{"compound": "La2BiS5", "space_group": "P-1", "method": "r²SCAN+rVV10", "density [g/cm³]": 5.39, "signed distance to the hull of all other phases (positive above) [meV per atom]": 43, "cohesive energy E_c [eV atom⁻¹]": 5.02}
{"compound": "Cu2NiWO5", "space_group": "P-1", "method": "r²SCAN+U", "density [g/cm³]": 6.07, "signed distance to the hull of all other phases (positive above) [meV per atom]": 169}
{"compound": "GeSe2", "space_group": "P-3m1", "method": "r²SCAN+rVV10", "density [g/cm³]": 5.55, "cohesive energy E_c [eV atom⁻¹]": 3.33, "electronic DOS g(E_F) [per eV per atom]": 0.075, "measured": "GeSe2 (orthorhombic): density 4.345 g/cm³; GeSe2 (phase not stated): cohesive energy 3.14 eV per atom (heats of formation)"}
{"compound": "MgCu2Ag", "space_group": "Fm-3m", "method": "DFT-r2SCAN", "density [g/cm³]": 7.40, "signed distance to the hull of all other phases (positive above) [meV per atom]": 114, "cohesive energy E_c [eV atom⁻¹]": 3.08, "electronic DOS g(E_F) [per eV per atom]": 0.29}